Simulation summary

2 QL α-In2Se3 film (octahedral sides in, tetrahedral sides out) sheared from AbBcA BaCcB to AbBcA CbAaC stacking order, -4% equibiaxial strain, bottom-up stacking notation, uppercase anions; r²SCAN+rVV10 (remark: not checked against measurements; a layer's own planes slip at some shifts, so it may keep its form only by symmetry); lattice constant (fixed at the monolayer value under this strain) 3.867 Å; change in the electrostatic potential jump, upper minus lower vacuum -25.4 mV; magnitude of ΔP_2D/2 on switching (out-of-plane dipole per unit area) 0.112 pC/m; E_b 16.59 meV Å⁻²; critical shear stress for interlayer sliding 300 MPa
formation of CHCHC* and C* from CCHCHC* on the Si/Ti termination of C54-TiSi2(131) (cell axes ordered a < b < c); harmonic transition-state theory on RPBE//rev-vdW-DF2 (remark: the surface itself rearranges; the saddle has no imaginary mode on a rigid slab; the barrier may be too low, as DFT didn't follow the whole path); log10(k_rev/s⁻¹) at 300 °C, per site at unit coverages 2.6
decomposition of surface-bound SiH3SiH2SiH2 to SiH2SiH2* and SiH3* on Ru/Si-terminated CsCl-type RuSi (110); harmonic transition-state theory on optB88-vdW//rev-vdW-DF2 (remark: the same calculation in rev-vdW-DF2 missed its lab check on barriers; an adsorbate has partly split; the saddle has no imaginary mode on a rigid slab; an earlier saddle may be higher; further bonds break past the saddle); log10 of the forward rate coefficient in s⁻¹ at 200 °C -0.1; log10 of the forward rate coefficient in s⁻¹ at 300 °C 2.1; log10 of the forward rate coefficient in s⁻¹ at 400 °C 3.6
non-crystalline In-Zn oxide of metal composition In:Zn = 1:3, O atom (bonded to 4 Zn; 2.74 Å from the defect) at interstitial H (charge -1; as H on metal; nearest metals Zn at 1.7 Å, Zn at 1.7 Å, In at 2.6 Å, Zn at 2.8 Å and Zn at 3.0 Å); r2SCAN (remark: such values missed their lab check; a learned potential made the glass; usually not the lowest form at this charge; includes a lasting rearrangement of the glass); electric quadrupole coupling constant C_Q of the O-17 nucleus -2.24 MHz; asymmetry parameter η of the electric field gradient tensor 0.23
aqueous [WO(OH)5]²⁻, octahedral, doublet; B3LYP-D4/C-PCM with no outer waters; r(O–H) for the most positive H 0.969 Å; vibrational zero-point energy 173.4 kJ mol⁻¹; CN_W 6
Y:Hf0.5Zr0.5O2 in the antipolar Pbca phase, 6.25 cation% Y, with compensating V_O on 1.56% of O sites, polar-phase (111) in-plane lattice, ε_∥ = +3%, this phase in its lowest-energy epitaxial orientation, single quasirandom Hf15Zr15Y2O63 supercell; r²SCAN+rVV10; effective number of nearest neighbors of O 3.4; mean bond distance of O to its bonded neighbours 2.159 Å
β-Si3N4(0001) with NH2 and NH coverages of 6.0 and 6.0 nm⁻², band of the antisymmetric N-H stretch of weakly hydrogen-bonded NH2 bonded to Si (5 modes per cell) at the reacting site after the step N-H* + MoCl5 → N-MoCl4* + HCl, cell area 1.5 nm²; PBEsol (remark: not checked against measurements; the product may have lower forms); out-of-plane IR intensity per cell 41 km/mol
non-crystalline In-Zn oxide of metal composition In:Zn = 1:2, O atom (bonded to 3 In and 1 Zn at 2.02 to 2.20 Å), quenched sample no. 2, free of defects; LAK on r²SCAN geometries (remark: such values missed their lab check; a learned potential made the glass); electric quadrupole coupling constant C_Q of the O-17 nucleus -1.99 MHz